Simulation summary

a Si vacancy with added H near the interface of HfO2/SiO2 on Si(001) (3.0 Å into the Si from interface 1, the upper (001) face of Si against SiO2) was studied in DFT-r2SCAN (remark: one site in one model; a nearby site is lower; a lower state of another sort isn't counted; not checked against measurements), where its binding energy (positive = bound) relative to interstitial H located 6.5 Å into the Si, with the Fermi level at the Si valence band maximum equals 2.01 eV and its binding energy relative to interstitial H at a depth of 6.5 Å in the Si (positive if bound) with the Fermi level at Si midgap equals 2.39 eV.